DFT results

| compound | symmetry | case | theory | largest long-lived d-shell local moment in the paramagnetic state [Bohr magnetons] | maximum equal-time d-shell moment [Bohr magnetons] | mass enhancement factor |
|---|---|---|---|---|---|---|
| Ti2PtAl3 intermetallic | Cmmm | (0 1 0)-oriented surface, 12.0 Å slab | PBEsol+DMFT | 0.530 | 1.732 | 1.358 |